First-principles data

- fluorite ZrO2, (2 1 1) surface plane, top layer O (out of ZrO2), then ZrO (out of ZrO2) and ZrO2, from the bulk band edges: r²SCAN E_vac − E_CBM 4.03 eV [measured: ZrO2 (phase not stated): electron affinity 2.4 eV]
- Cu2HfIn (space group Fm-3m), (1 0 0) surface plane, top layer 2 Cu, then HfIn and, on the other side, top layer HfIn, then 2 Cu: r²SCAN surface energy averaged over both terminations 1.79 J m-2, tensile surface stress averaged over both faces and all in-plane directions 2.8 N/m
- BaSrTi2O6 (space group I4mm): r²SCAN E_f -3.42 eV per atom
- Ag2CdSiTe2Se2 (space group C2), nitrogen replacing tellurium, under the most favorable growth conditions for the defect: r2SCAN+rVV10 with HSE06 band edges formation energy at the VBM for charge state 0 3.83 eV, formation energy at the VBM for charge state -1 3.90 eV
- ZrMoGe (space group Pnma), neutral molybdenum vacancy, Mo-rich regime: r²SCAN formation energy before geometry optimization 1.93 eV, ΔM_net 0.0 μB
- MnGaGe (space group P4/nmm), dilute Ta solute: r²SCAN (remark: it replaces Mn; with a chemical potential of -0.4 eV for the replaced atom) enthalpy of solution from the pure element -0.56 eV
- TiBi2 (space group Fddd), (1 1 1) surface plane, top layer Bi, then 2 Bi: r²SCAN shift of the outer Bi atoms toward the vacuum, relative to the slab midplane -0.14 Å
- stannite Cu2MnSnSe4 (space group I-42m), (103) surface, ending in half a plane of Cu over Se and Mn: r²SCAN WF 5.41 eV